substitutional Si on the Al site at the Σ3 (112)[1-10] symmetric tilt grain boundary of CsCl-type IrAl, one solute atom per 0.88 nm² by RPBE (remark: not checked against measurements) -> segregation energy from a substitutional site in bulk IrAl (negative if bound) (most stable site) -0.46 eV